According to collision-limit rate theory on PBE0-D3(BJ)//ωB97X-D3(BJ), the gas-phase protolysis W(CH3O)3Cl2 + CH3OH → W(CH3O)4Cl + HCl (remark: the same calculation in ωB97M-V missed its lab check on rates; no saddle was found, and the real rate may be far lower; a second search found a slower path, over a saddle; strong spin-orbit coupling is left out) has a log10 of an upper bound on the rate constant in cm³ molecule⁻¹ s⁻¹ (100 °C, high-pressure limit) of -13.7, a log10 of an upper bound on the rate constant in cm³ molecule⁻¹ s⁻¹ (200 °C, high-pressure limit) of -13.0, a log10 of an upper bound on the rate constant in cm³ molecule⁻¹ s⁻¹ (300 °C, high-pressure limit) of -12.6 and a log10 of an upper bound on the rate constant in cm³ molecule⁻¹ s⁻¹ (400 °C, high-pressure limit) of -12.2.
At the collision-limit rate theory on CCSD(T)//ωB97X-D3(BJ) level, the reaction of YCl₃ with N₂H₄ to form Y(NH₂NH)Cl₂ and HCl in the gas phase (remark: the same calculation in ωB97M-V missed its lab check on rates; no saddle was found, and the real rate may be far lower; the pair may be trapped as a complex) shows a log10 of an upper bound on the rate constant in cm³ molecule⁻¹ s⁻¹ (100 °C, high-pressure limit) of -15.5, a log10 of an upper bound on the rate constant in cm³ molecule⁻¹ s⁻¹ (200 °C, high-pressure limit) of -14.2, a log10 of an upper bound on the rate constant in cm³ molecule⁻¹ s⁻¹ (300 °C, high-pressure limit) of -13.4 and a log10 of an upper bound on the rate constant in cm³ molecule⁻¹ s⁻¹ (400 °C, high-pressure limit) of -12.8.
At the collision-limit rate theory on PW6B95-D3(BJ)//ωB97X-D3(BJ) level, the gas-phase ligand exchange NbH3F2 + AlH3 → NbH4F + AlH2F (remark: not checked against measurements; no saddle was found, and the real rate may be far lower; the pair may be trapped as a complex) shows a log10 of an upper bound on the rate constant in cm³ molecule⁻¹ s⁻¹ (100 °C, high-pressure limit) of -14.1, a log10 of an upper bound on the rate constant in cm³ molecule⁻¹ s⁻¹ (200 °C, high-pressure limit) of -12.8, a log10 of an upper bound on the rate constant in cm³ molecule⁻¹ s⁻¹ (300 °C, high-pressure limit) of -11.9 and a log10 of an upper bound on the rate constant in cm³ molecule⁻¹ s⁻¹ (400 °C, high-pressure limit) of -11.3.
According to collision-limit rate theory on r2SCAN-D4//ωB97X-D3(BJ), the protolytic ligand substitution of GaF₃(g) with (CH₃)₂NNH₂(g) that produces Ga(CH₃N(CH₃)NH)F₂(g) and releases HF(g) (remark: the same calculation in ωB97M-V missed its lab check on rates; no saddle was found, and the real rate may be far lower; the pair may be trapped as a complex) has a log10 of an upper bound on the rate constant in cm³ molecule⁻¹ s⁻¹ (100 °C, high-pressure limit) of -14.4, a log10 of an upper bound on the rate constant in cm³ molecule⁻¹ s⁻¹ (200 °C, high-pressure limit) of -13.6, a log10 of an upper bound on the rate constant in cm³ molecule⁻¹ s⁻¹ (300 °C, high-pressure limit) of -13.0 and a log10 of an upper bound on the rate constant in cm³ molecule⁻¹ s⁻¹ (400 °C, high-pressure limit) of -12.6.
At the collision-limit rate theory on CCSD(T)//ωB97X-D3(BJ) level, the exchange reaction TaH₃Br₂(g) + BH₃(g) → TaH₄Br(g) + BH₂Br(g) (remark: not checked against measurements; no saddle was found, and the real rate may be far lower; the pair may be trapped as a complex) shows a log10 of an upper bound on the rate constant in cm³ molecule⁻¹ s⁻¹ (100 °C, high-pressure limit) of -26.4, a log10 of an upper bound on the rate constant in cm³ molecule⁻¹ s⁻¹ (200 °C, high-pressure limit) of -22.5, a log10 of an upper bound on the rate constant in cm³ molecule⁻¹ s⁻¹ (300 °C, high-pressure limit) of -20.0 and a log10 of an upper bound on the rate constant in cm³ molecule⁻¹ s⁻¹ (400 °C, high-pressure limit) of -18.2.
According to collision-limit rate theory on PW6B95-D3(BJ)//ωB97X-D3(BJ), the gas-phase protonolysis Rh(hfac)(CO)₂ + CH₃OH → Rh(CH₃O)(CO)₂ + Hhfac (Hhfac: hexafluoroacetylacetone (enol), hfac: hexafluoroacetylacetonate) (remark: the same calculation in ωB97M-V missed its lab check on rates; no saddle was found, and the real rate may be far lower) has a log10 of an upper bound on the rate constant in cm³ molecule⁻¹ s⁻¹ (100 °C, high-pressure limit) of -29.9, a log10 of an upper bound on the rate constant in cm³ molecule⁻¹ s⁻¹ (200 °C, high-pressure limit) of -25.1, a log10 of an upper bound on the rate constant in cm³ molecule⁻¹ s⁻¹ (300 °C, high-pressure limit) of -21.9 and a log10 of an upper bound on the rate constant in cm³ molecule⁻¹ s⁻¹ (400 °C, high-pressure limit) of -19.7.
At the collision-limit rate theory on ωB97M-V//ωB97X-D3(BJ) level, the reaction of TiHI₃ with H₂ to form TiH₂I₂ and HI in the gas phase (remark: this method missed its lab check on rates; no saddle was found, and the real rate may be far lower; the pair may lose H2 instead) shows a log10 of an upper bound on the rate constant in cm³ molecule⁻¹ s⁻¹ (100 °C, high-pressure limit) of -30.6, a log10 of an upper bound on the rate constant in cm³ molecule⁻¹ s⁻¹ (200 °C, high-pressure limit) of -25.6, a log10 of an upper bound on the rate constant in cm³ molecule⁻¹ s⁻¹ (300 °C, high-pressure limit) of -22.4 and a log10 of an upper bound on the rate constant in cm³ molecule⁻¹ s⁻¹ (400 °C, high-pressure limit) of -20.1.
According to collision-limit rate theory on CCSD(T)//ωB97X-D3(BJ), the reaction of Rh(CH₃O)Cl₂ with CH₃OH to form Rh(CH₃O)₂Cl and HCl in the gas phase (remark: the same calculation in ωB97M-V missed its lab check on rates; no saddle was found, and the real rate may be far lower) has a log10 of an upper bound on the rate constant in cm³ molecule⁻¹ s⁻¹ (100 °C, high-pressure limit) of -13.9, a log10 of an upper bound on the rate constant in cm³ molecule⁻¹ s⁻¹ (200 °C, high-pressure limit) of -13.2, a log10 of an upper bound on the rate constant in cm³ molecule⁻¹ s⁻¹ (300 °C, high-pressure limit) of -12.7 and a log10 of an upper bound on the rate constant in cm³ molecule⁻¹ s⁻¹ (400 °C, high-pressure limit) of -12.3.
According to collision-limit rate theory on PBE0-D3(BJ)//ωB97X-D3(BJ), the gas-phase protolysis TiH3F + H2 → TiH4 + HF (remark: the same calculation in ωB97M-V missed its lab check on rates; no saddle was found, and the real rate may be far lower) has a log10 of an upper bound on the rate constant in cm³ molecule⁻¹ s⁻¹ (100 °C, high-pressure limit) of -41.1, a log10 of an upper bound on the rate constant in cm³ molecule⁻¹ s⁻¹ (200 °C, high-pressure limit) of -34.3, a log10 of an upper bound on the rate constant in cm³ molecule⁻¹ s⁻¹ (300 °C, high-pressure limit) of -29.8 and a log10 of an upper bound on the rate constant in cm³ molecule⁻¹ s⁻¹ (400 °C, high-pressure limit) of -26.6.
At the collision-limit rate theory on ωB97M-V//ωB97X-D3(BJ) level, the exchange reaction TiHF₃(g) + BH₃(g) → TiH₂F₂(g) + BH₂F(g) (remark: not checked against measurements; no saddle was found, and the real rate may be far lower; the pair may be trapped as a complex) shows a log10 of an upper bound on the rate constant in cm³ molecule⁻¹ s⁻¹ (100 °C, high-pressure limit) of -17.3, a log10 of an upper bound on the rate constant in cm³ molecule⁻¹ s⁻¹ (200 °C, high-pressure limit) of -15.3, a log10 of an upper bound on the rate constant in cm³ molecule⁻¹ s⁻¹ (300 °C, high-pressure limit) of -14.1 and a log10 of an upper bound on the rate constant in cm³ molecule⁻¹ s⁻¹ (400 °C, high-pressure limit) of -13.2.
According to collision-limit rate theory on PW6B95-D3(BJ)//ωB97X-D3(BJ), the gas-phase protolysis NiCl2 + CH3SH → Ni(CH3S)Cl + HCl (remark: the same calculation in ωB97M-V missed its lab check on rates; no saddle was found, and the real rate may be far lower) has a log10 of an upper bound on the rate constant in cm³ molecule⁻¹ s⁻¹ (100 °C, high-pressure limit) of -13.4, a log10 of an upper bound on the rate constant in cm³ molecule⁻¹ s⁻¹ (200 °C, high-pressure limit) of -12.4, a log10 of an upper bound on the rate constant in cm³ molecule⁻¹ s⁻¹ (300 °C, high-pressure limit) of -11.8 and a log10 of an upper bound on the rate constant in cm³ molecule⁻¹ s⁻¹ (400 °C, high-pressure limit) of -11.4.
At the collision-limit rate theory on PW6B95-D3(BJ)//ωB97X-D3(BJ) level, the reaction of Hf(NH₂)₂I₂ with NH₃ to form Hf(NH₂)₃I and HI in the gas phase (remark: the same calculation in ωB97M-V missed its lab check on rates; no saddle was found, and the real rate may be far lower; a second search found a slower path, over a saddle) shows a log10 of an upper bound on the rate constant in cm³ molecule⁻¹ s⁻¹ (100 °C, high-pressure limit) of -21.1, a log10 of an upper bound on the rate constant in cm³ molecule⁻¹ s⁻¹ (200 °C, high-pressure limit) of -18.6, a log10 of an upper bound on the rate constant in cm³ molecule⁻¹ s⁻¹ (300 °C, high-pressure limit) of -16.9 and a log10 of an upper bound on the rate constant in cm³ molecule⁻¹ s⁻¹ (400 °C, high-pressure limit) of -15.7.